Simulation summary

When the gas-phase reaction Ga(iPrCp) → Ga + iPrCp is calculated with PBE0-D3(BJ), the closest Ga···C distance to the leaving ligand in the undissociated reactant is 2.402 Å, the longest Ga-C bond length to the leaving ligand in the reactant is 2.428 Å, the overall Wiberg-Mayer bond order between the leaving ligand and the rest of the complex is 1.29, the Σq_Bader over the atoms of the leaving ligand, reactant state is -0.49 e and the electronic dissociation energy to frozen fragments is 370 kJ/mol.